Computed values

HSEsol run on tetragonal Fe2Co2Ni in I4mm, tetragonal, (100)-oriented surface, t_film = 4.9 Å (remark: doubtful: the run may have ended in a false, metastable or unconverged electronic or spin state) finished: electronic density of states near the Fermi level (within about 0.2 eV) = 0.359 states/eV per atom, spin polarisation near the Fermi level = -30.11 %, largest local magnetic moment (spin contribution) = 3.333 Bohr magnetons
PBEsol run on tetragonal YPt2Cu in I4/mmm, tetragonal, (100)-oriented surface, t_film = 8.2 Å finished: electronic density of states near the Fermi level (within about 0.2 eV) = 0.440 states/eV per atom